Computed values

AlN, W_Al / r2SCAN with HSE06 band edges (remark: spin-orbit coupling matters here, and is left out; less sure for a partly filled d or f shell; the host's gap may be too narrow) / transition level ε(2+/+) measured from the VBM 2.33 eV / transition level ε(2+/+) measured down from the CBM 3.27 eV / transition level ε(+/0) measured from the VBM 4.18 eV / donor ionization energy (+/0) 1.41 eV / acceptor ionization energy (0/-) 4.70 eV / transition level ε(0/-) measured down from the CBM 0.90 eV
InGaZnO₄ [P2/m], Fᵢ, with its cations ordered, net spin 1 μB at charge 0 and 0 μB at charge -1 / HSE / acceptor ionization energy (0/-) 0.93 eV / transition level ε(0/-) measured down from the CBM 2.09 eV
free-standing Janus MoSSe ML (2H) containing Re at one Mo site / HSE (remark: such values missed their lab check) / transition level ε(+/0) measured from the VBM 1.42 eV / donor ionization energy (+/0) 0.69 eV / vacuum-aligned ε(+1/0) -4.65 eV / acceptor ionization energy (0/-) 2.21 eV / transition level ε(0/-) measured down from the CBM -0.10 eV / vacuum-aligned ε(0/-1) -3.86 eV
an adatom of H on free-standing monolayer SnSe (puckered) / dielectric-dependent range-separated hybrid r2SCAN (remark: such values missed their lab check) / transition level ε(+/-) measured from the VBM 1.08 eV / transition level ε(+/-) measured down from the CBM 1.11 eV / vacuum-aligned ε(+1/-1) -4.00 eV